Simulation summary

We ran r²SCAN+rVV10//rev-vdW-DF2 on CCHCHC(C)C(ads) → CCHCHCC(ads) + C(ads) on Ru(10-15) (remark: not checked against measurements) and found that its reaction energy at infinite separation of the adsorbed species is -1.10 eV.

When an O atom (bonded to 2 In and 2 Zn at 2.05 to 2.37 Å) in amorphous In-Ga-Zn oxide (In:Ga:Zn = 4:2:3) (defect-free, quenched sample 1) is calculated with r²SCAN with semicore states (remark: such values missed their lab check; a learned potential made the glass), the oxygen-17 quadrupolar coupling C_Q is 1.98 MHz.

We ran optB88-vdW//rev-vdW-DF2 on the dissociation of Ta(NH2)Cl* into Ta(NH2)* and Cl* on N-terminated ε-TaN(10-11) (remark: this method puts whole depositions too far uphill) and found that its reaction energy at infinite separation of the adsorbed species is 0.23 eV.

When a Li_{i}-N_{O} pair in baddeleyite-type HfO2 (ground-state structure at each charge state q) is calculated with r²SCAN (remark: the pair may not be bound; the supercell may bias an open shell's anisotropy; not checked against measurements), the formation energy shift per percent of tensile biaxial (001) strain, q = +3, at E_F = E_V is -88 meV/% and the strain coefficient of the formation energy for uniaxial stress along [100], tension positive, charge state q = +3, E_F = VBM is 23 meV/%.

When the band of the rock of GeH3 bonded to Ge (2 modes per cell) at the reacting site before the step GeH3* → GeH* + H2(g) (at the two atoms of one dimer (Ge-GeH3 and Ge-H)) on otherwise H-covered Ge(001)-2×1 (2.6 nm² cell) is calculated with rev-vdW-DF2, the ω_harm (intensity-weighted mean) is 431 1/cm.

We ran r²SCAN on an interstitial Co atom in fluorinated silicate glass (SiOF) containing 7% F (in the +2 charge state, mean over the most stable site of each cell) (remark: the glass is a bond-switching model) and found that its electrons lost by Co according to Bader charge analysis is 1.45 e and its spin moment of the whole cell (N↑ − N↓) is 3 μB.

When Zr-doped rutile TiO2 (1 Zr replacing Ti in 8 formula units) ((110) film at -2% biaxial strain, space group Imm2, the ideal rutile cell's axes a ≤ b) is calculated with PBEsol on r²SCAN+rVV10 geometries (remark: not checked against measurements; for one orientation of the dopants), the average Born effective charge of Ti along the a axis is 6.08 e, the bb component of the Born effective charge tensor averaged over Ti sites is 6.08 e, the mean Born effective charge Z*_cc of Ti is 7.40 e, the average Born effective charge of Zr along the a axis is 5.90 e, the bb component of the Born effective charge tensor averaged over Zr sites is 5.90 e and the mean Born effective charge Z*_cc of Zr is 7.07 e.

When the undissociated 60° dislocation in CdTe (space group F-43m) (Burgers vector 1/2⟨110⟩, line along ⟨110⟩, glide plane (111), core structure: glide set, with a 5/7 ring and a single period, dipole array with cores 22 Å apart) is calculated with r²SCAN (remark: not checked against measurements; depends a little on where the elastic correction puts the line), the dislocation core energy per unit length (core radius r_c = b), average of the Cd and Te cores is 0.277 eV/Å.

We ran ωB97M(2) with measured sublimation enthalpies and rev-vdW-DF2's formation energy of the solid on the reaction NbF5(g) + 13/4 SiH4(g) → NbSi2(s) + 5/4 SiF4(g) + 13/2 H2(g), per NbF5 consumed (remark: the same calculation in ωB97M-V missed its lab check) and found that its ΔH_r at 298 K is -4.68 eV.

We ran r²SCAN+rVV10 on the reaction GeH3* → GeH2* + H* (decomposition of an adsorbed fragment; the group's H moves to a surface Si atom that is three or more bonds from its site, and its Ge atom bonds to a surface Si atom that is two bonds from its site) at the two atoms of one dimer (Si-GeH3 and Ge-H) on otherwise clean Si(001)-(2×1) surface (periodic surface cell, 2.36 nm²) (remark: this method missed its lab check on barriers; a bare dimer is flat rather than buckled in some state; a lower path may exist; a spin crossing wasn't calculated; a structure isn't fully relaxed; other bonds change too; the saddle covers only part of the step) and found that its activation energy is 0.73 eV.

When an In atom (neighbours O at 2.11, 2.11, 2.15, 2.16 and 2.24 Å; nearest metal Zn at 2.92 Å; 2.5 Å from the defect) at interstitial H (charge 0; as H on metal; nearest metals In at 2.3 Å, In at 2.5 Å, In at 2.6 Å, Ga at 2.7 Å and In at 2.8 Å) in reduced-density amorphous InGaZnO4 (ρ = 4.75 g cm⁻³) is calculated with HSE06 on r²SCAN geometries (remark: a learned potential made the glass; the structure isn't a minimum in HSE06; this form is never the stable one in HSE06), the s-orbital spin population in the atom's PAW sphere is -0.005 electrons, the p component of the local spin magnetization in the PAW sphere is -0.004 electrons and the d-projected spin population within the atomic PAW sphere is 0.002 electrons.

When interstitial H in a stack of amorphous SiO2 between Mo(110) electrodes with 1.8 more O per nm² (1.0 Å from the electrode's outer plane at interface 1, 8.9×10¹³ per cm²) is calculated with HSE06 (remark: one site in one model), the defect-to-electrode electron transfer (Bader charge analysis) is -0.43 and the Bader charge of the H atom is -0.46 e.

When scandium-doped wurtzite AlN (8.33% of cation sites) ((0001) film, biaxial strain ε = -1%, one quasi-random cation arrangement in an Al44Sc4N48 cell) is calculated with r²SCAN+rVV10, the mean Z* of Al normal to the c axis is 2.55 e, the average Born effective charge of Al, ∥ c is 2.69 e, the mean Z* of Sc normal to the c axis is 2.96 e, the average Born effective charge of Sc, ∥ c is 3.13 e, the mean Z* of N normal to the c axis is -2.58 e and the average Born effective charge of N, ∥ c is -2.73 e.

We ran one-shot HSE06 on r²SCAN+rVV10 orbitals and geometries on a free-standing rutile (P42/mnm) TiO2(101) slab with 6 cation layers ((2×1) cell, NH-for-O substitution at a coverage of 2 per 50 Å² on each side) (remark: not checked against measurements; sensitive to the arrangement of H; the k-mesh can miss a band edge) and found that its E_vac − E_VBM averaged over both surfaces is 6.98 eV.

When gaseous SnMe2Et (name: ethyldimethyltin) is calculated with ωB97M-V//ωB97X-D3(BJ), the Sn 5p weight in the hole orbital created by vertical ionization is 62 %, the C 2p weight in the hole orbital created by vertical ionization is 15 %, the Sn 5s weight in the hole orbital created by vertical ionization is 13 %, the H 1s weight in the hole orbital created by vertical ionization is 6 % and the root-mean-square radius of the orbital emptied on vertical ionisation is 1.9 Å.

We ran RPBE on a Rh adatom on Mo(110) (unreacted with the surface) (remark: the same calculation in r2SCAN+rVV10 missed its lab check) and found that its single-atom adsorption strength relative to the gas-phase atom (higher = more strongly bound) is 5.45 eV.